At the r2SCAN level, an O atom (bonded to 2 In and 1 Ga; 3.99 Å from the defect) at an O vacancy (charge +2; the missing O was bonded to 1 In, 1 Ga and 1 Zn; nearest metals Zn at 2.0 Å, In at 2.3 Å, Ga at 2.9 Å, Zn at 3.2 Å and Ga at 3.3 Å) in low-density amorphous InGaZnO4 (4.75 g/cm³) (remark: not checked against measurements; a learned potential made the glass; without the cell's charged background, about 0.2 eV higher per unit of positive charge; with the core hole its sign may differ) shows an O 1s XPS binding energy shift (initial-state approximation) referenced to the mean of all O sites in the defect-free film of 0.34 eV and an initial-state ΔBE(O 1s) vs. the same atom without the defect of 0.52 eV.